DFT results

TiFe2Co5 in I4/mmm, (100) surface, 3.9 Å film
functional: DFT-PBEsol
remark: doubtful
surface energy per unit area: 2.55 J/m^2

delafossite copper indium oxide, Zn at the In position, 1 in 7
functional: DFT (LDA)
total magnetic moment per cell: 1 μB
largest atomic spin magnetic moment: 0.122 μB

HfZr<sub>3</sub>Sn<sub>2</sub>N<sub>2</sub> in P3m1, no. 156, Ti at the Zr position (site 1 of 3), 1 in 12
functional: DFT-r2SCAN
ΔE<sub>sub</sub>: 0.27 eV

Ta2NbGa2 in P4/mbm, (100) surface, 6.8 Å film
functional: BEEF-vdW
remark: doubtful: it includes the strain energy of another functional's geometry
surface energy per unit area: 2.63 J/m^2

YTi<sub>2</sub>Rh<sub>2</sub> in I4/mmm, no. 139, neutral interstitial H, 25-atom cell, from the pure elements
functional: optB88-vdW
remark: doubtful: it includes the strain energy of another functional's geometry
E<sub>f</sub>: -0.08 eV

Ca2HFBr2 in P-4m2
functional: r²SCAN+D3(BJ)
elastic modulus C<sub>44</sub>: 22.11 GPa
Poisson's ratio (Voigt–Reuss–Hill average): 0.210
v<sub>L</sub> (polycrystal): 4.013 km s⁻¹
S-wave velocity of the polycrystalline material: 2.430 km s⁻¹
Debye temperature from elastic constants: 296.7 K

Y<sub>2</sub>FeC<sub>2</sub> in C2/m, no. 12, (001) surface plane, 11.3 Å film
functional: DFT-PBEsol
mean nearest-neighbour distance: 2.030 Å
distance between the top and bottom atomic planes of the slab: 10.03 Å
shortest interatomic distance d<sub>min</sub>: 1.764 Å

BaZrPd<sub>2</sub>Sb<sub>2</sub> in P-3m1, no. 164, (10-10) surface plane, 11.8 Å film
functional: DFT-HSE06
mean density of states in a window of roughly ±0.2 eV centred on E<sub>F</sub>: 0.184 states/eV per atom

ZrNb<sub>3</sub>C<sub>3</sub> in R3m, no. 160, Ti at the Zr position, 1 in 4
functional: vdW-DF-C09
mean density of states in a window of roughly ±0.4 eV centred on E<sub>F</sub>: 0.565 states/eV per atom

CaMgLa<sub>2</sub> in P4/mmm, no. 123, (110) surface plane, 14.1 Å film
functional: DFT (LDA)
mean density of states in a window of roughly ±0.2 eV centred on E<sub>F</sub>: 1.218 states/eV per atom

Ba<sub>2</sub>SrS<sub>3</sub>, (100)-oriented film, about 11 Å thick ({110} on the underlying cubic axes), with Ra for the outermost Ba
functional: mBEEF
EA: 1.64 eV

Hf<sub>2</sub>Zr<sub>2</sub>VS<sub>10</sub> in P3m1, no. 156, As at the S position (site 2 of 10), 1 in 30
functional: r²SCAN+D3(BJ)
ΔE<sub>sub</sub>: 3.09 eV